| formula | space group | case | theory | result |
|---|---|---|---|---|
| cubic indium oxide | - | N$_\text{O}$-Zn$_\text{In}$ complex, charge +2, spin 1, on the In site with 6 O at a mean 2.19 Å, about C1 symmetry | r2SCAN on HSE06 geometries | sum of In atomic spin populations 0.05 electrons; sum of N atomic spin populations 1.19 electrons; sum of O atomic spin populations 0.73 electrons; sum of Zn atomic spin populations 0.03 electrons |
| zinc-blende InP | F-43m | Se on P's site next to a vacancy of In, charge -1, spin 1/2, about Cs symmetry | r2SCAN on HSE06 geometries | sum of In atomic spin populations 0.03 electrons; sum of P atomic spin populations 0.97 electrons; sum of Se atomic spin populations 0.00 electrons |